DFT (PBE) gives open-framework Si (Si24) (-2.4% uniaxial strain along [010]) a hole eff. mass (directional harmonic avg.) of 0.293 m₀, a strain energy Es of 7.029 meV/atom and a tension-positive uniaxial stress of -4.225 GPa. When unstrained Si (Fd-3m) is measured, the hole mass is 0.537 m_e.